Computed values

Within a mean-field microkinetic model on rev-vdW-DF2 (worse than guessing on published processes), ABC-type thermal Rh ALD on Rh(111) (A = Rh(cod)Cp, B = O2, C = CH3OH) (doses: 10 Pa for 2 s then 100 Pa for 10 s then 100 Pa for 10 s, with 5 s purges, cod: 1,5-cyclooctadiene) (remark: this model missed its lab check; the model has no sink for the precursor's carbon, so any that stays limits growth; self-limited growth) is found to have a net Rh GPC at 200 °C of 0.63 atoms/nm², a net Rh GPC at 300 °C of 1.3 atoms/nm² and a net Rh GPC at 400 °C of 1.3 atoms/nm².